| Formula | Symmetry | System | Method | Remark | Result |
|---|---|---|---|---|---|
| CaCu5-type Cu5Y | - | - | r2SCAN+SOC | not checked against measurements | ballistic conductance per area (across the (0001) plane) 0.972 ×10¹⁵ S/m²; ballistic conductance per area (across the (10-10) plane) 0.589 ×10¹⁵ S/m²; ballistic conductance per area (across the (11-20) plane) 0.621 ×10¹⁵ S/m²; ballistic conductance per area (across the (10-11) plane) 0.879 ×10¹⁵ S/m²; ballistic conductance per area (mean over all planes) 0.773 ×10¹⁵ S/m² |
| ScGe | Cmcm | r2SCAN structure, axes c < a < b | LAK | - | ballistic conductance per area (across the (001) plane) 0.781 ×10¹⁵ S/m²; ballistic conductance per area (across the (100) plane) 0.226 ×10¹⁵ S/m²; ballistic conductance per area (across the (010) plane) 0.320 ×10¹⁵ S/m²; ballistic conductance per area (across the (110) plane) 0.249 ×10¹⁵ S/m²; ballistic conductance per area (across the (101) plane) 0.582 ×10¹⁵ S/m²; ballistic conductance per area (across the (011) plane) 0.734 ×10¹⁵ S/m² |